Simulation summary

elementary step CHCCHCHCHO* + O* → CHCCHCHCO* + OH* on Pt(111) / harmonic transition-state theory on optB88-vdW//rev-vdW-DF2 (remark: the same calculation in rev-vdW-DF2 missed its lab check on barriers) / log10 of the forward rate constant in s⁻¹ (200 °C, per site at unit coverages) 0.5 / log10 of the forward rate constant in s⁻¹ (300 °C, per site at unit coverages) 2.8 / log10 of the forward rate constant in s⁻¹ (400 °C, per site at unit coverages) 4.5 / log10 of the backward rate constant in s⁻¹ (300 °C, per site at unit coverages) -3.2